Formula  Symmetry  Functional  Largest atom-resolved magnetic moment [μ_B]  μ0M [T]  Fermi-level spin polarization magnitude [%]  Ferromagnetic stabilization energy relative to the lowest competing magnetic order [meV per magnetic atom]
In8CoCe2  No. 123  PBE  0.74  0.00  0.0  -1